First-principles data

formula, space group, system, functional, work function [eV]
LaNiGa2, Cmmm, "(131) surface, no spin", DFT-r2SCAN, 3.44